Simulation summary

Calculations on In2VF6 in C2/m ((010)-layered antiferromagnetic order) with BEEF-vdW (remark: doubtful: it includes the strain energy of another functional's geometry) yield an energy relative to the ferromagnetic start of -5.56 meV per V atom.